Computed values

compound  space group  case  method  remark  result
InGaZnO4 (amorphous)  -  reaction Ga-O + NH3 → Ga-NH2 + H-O of one molecule with one Ga-O bond, mean over 3 typical bonds  r2SCAN+rVV10  this method missed its lab check on reaction energies; a learned potential made the glass; the search is unsure in glasses with a metal; at some sites the attacked bond doesn't fully break; at some sites it includes a lasting rearrangement of the glass  reaction energy relative to the gas-phase molecule and the pristine glass (negative = exothermic) 1.76 eV
4H-SiC  P6_3mc  F–Si complex (F(i)–Si(C)), 4H polytype, charge +3, on the C site with 4 Si at 1.89 Å, atom: F with 2 Si at 1.72 to 1.74 Å, part of the defect  HSE06 ΔSCF on r2SCAN geometries  such values missed their lab check, which had only other elements  F 1s core-level shift with respect to F_C in the +1 charge state 1.14 eV